crystal & space group & method & volumetric mass density [g/cc] & mean distance to the closest neighbouring atom [Å] & a-axis length [Å] & unit-cell parameter b [Å] & cell length c [Å] & lattice parameter β (conventional cell) [°] \\
\hline
Li2CuVS3Se & Cm & HSE06 & 2.549 & 2.258 & 8.415 & 8.644 & 5.441 & 92.01 \\